First-principles data

crystal	symmetry	system	method	remark	result
MgCd2Zn2Se5(11-20) surface	R3m	slab thickness = 8.3 Å	optPBE-vdW	-	ionization energy 5.9 eV
Sc4InGaN2	P-6m2	-	HSE06	-	density of electronic states g(E) within roughly 0.4 eV on either side of the Fermi level 0.404 states/eV per atom
Pb2InGa3O8	R-3m	-	HSE06	-	density ρ 7.805 g/cm³; average nearest-neighbor distance 2.072 Å; lattice parameter a 6.163 Å; c-axis length 16.81 Å; average distance between In and its 6 nearest neighbours 2.235 Å; average distance between Ga and its 6 nearest neighbours 2.035 Å
Sr5Pd2Sn	Fmmm	neutral Sn_Pd, cell size N_atoms = 32	HSE06	-	density of electronic states g(E) within roughly 0.4 eV on either side of the Fermi level 0.454 states/eV per atom
Pd6SnTe2	I4mm	-	HSE12s	-	density of electronic states g(E) within roughly 0.2 eV on either side of the Fermi level 0.342 states/eV per atom
Pd2O3	Cmmm	neutral Pd_i, cell size N_atoms = 30	SG4	doubtful: the cells may differ in a second way, such as a distortion that only some of them made, so their differences needn't come from the stated change	density of electronic states g(E) within roughly 0.4 eV on either side of the Fermi level 0.404 states/eV per atom
tetragonal MgF2	-	Se_F, doped at 1 in 16, biaxially strained by -1% in the (001) plane	r2SCAN	-	net μ_spin per cell 1 Bohr magnetons; largest on-site spin moment 0.529 Bohr magnetons
Y2ScAu(100) surface	Imm2	slab thickness = 7.1 Å	HSE06	doubtful: it includes the strain energy of another functional's geometry	surface energy σ 1.2 J m⁻²
Nb3V2W3	Cmmm	-	rVV10	-	density of electronic states g(E) within roughly 0.4 eV on either side of the Fermi level 1.120 states/eV per atom; energy relative to the composition-weighted average of V5W3 and Nb5W3 in their Cmmm forms 25.90 meV per atom
Ba3RuN3(0001) surface	P6_3/m	slab thickness = 5.5 Å	r2SCAN	-	average nearest-neighbor distance 2.205 Å; slab thickness between the outermost nuclei 2.905 Å; min. internuclear distance 1.814 Å
kieserite-type H2NiSeO5	-	-	LDA+U	-	largest on-site spin moment 1.709 Bohr magnetons
Ba5Mg(100) surface	C2/m	slab thickness = 6.8 Å	HSE06	-	calculated bandgap 0.0 eV